Simulation summary

compound  space group  system  method  remark  result
YHf2N3  P-3m1, #164  -  r²SCAN  -  minimum Hf–N interatomic distance 2.24 Å; minimum Y–N interatomic distance 2.42 Å
SrCaSnN (001) surface  Cmcm, #63  SrCaSnN termination above SrCaSnN  r²SCAN  -  mean in-plane tensile surface stress 1.5 N/m
Ruddlesden–Popper Li2La2Ti3O10 (103) surface  -  half a plane of TiO termination above O  r²SCAN  -  filled surface-state position with respect to the VB maximum 0.88 eV; depth of empty surface states below the conduction band minimum 0.21 eV; mean in-plane tensile surface stress 1.1 N/m
BaCuScTe3 (011) surface  Cmcm, #63  Cu termination above 2 Te, from the bulk band edges  HSE  -  E_vac − E_CBM 4.24 eV
Co0.75Mn0.25Si  P2_13, #198  random alloy  r²SCAN  -  enthalpy of formation -0.41 eV/atom
A15 Nb3Sn  Pm-3n  (110) surface, ending in half a plane of Sn over Nb  r²SCAN  -  mean in-plane tensile surface stress 3.0 N/m
Fe2(SeO4)3 (010) surface  P2_1/c, #14  O (out of Se2O3) termination above 2 O, O, half a plane of Se, O, Se2O2 (out of Se2O3), O, 2 O, 2 Fe, O, 2 O, O, 2 Fe, 2 O, O, Se2O3, O, 2 O, O and 2 Se, from the bulk band edges  r2SCAN+U  -  E_vac − E_CBM 7.35 eV
alpha-Cu2P2O7  C2/c  (10-1) surface, ending in O over O (out of CuO), O (out of PO), P (out of PO), Cu (out of CuO) and O, from the bulk band edges  HSE  -  E_vac − E_CBM 5.13 eV
Ge3TeSe2 (11-20) surface  P3m1, #156  Ge3TeSe2 termination above Ge3TeSe2  r2SCAN+rVV10  -  out-of-plane displacement of outer germanium atoms (positive away from the slab centre) -0.17 Å; out-of-plane displacement of outer tellurium atoms (positive away from the slab centre) 0.14 Å; out-of-plane displacement of outer selenium atoms (positive away from the slab centre) -0.13 Å
Sm2O2(CN2)  P-3m1, #164  point defect H_i  HSE  4f levels left out  trap level Et − Ev (1+/1-) 2.88 eV; trap depth Ec − Et (1+/1-) 2.17 eV
La2RuC  Immm, #71  -  r2SCAN+rVV10  -  calculated monolayer band gap 0.00 eV
Lu2Si2O7  C2/m, #12  point defect Cl_O, crystallographic position 8j, x/a = 0.24, y/b = 0.15, z/c = 0.22  DD-RSH-CAM  -  trap level Et − Ev (1+/1-) 6.51 eV; trap depth Ec − Et (1+/1-) 2.03 eV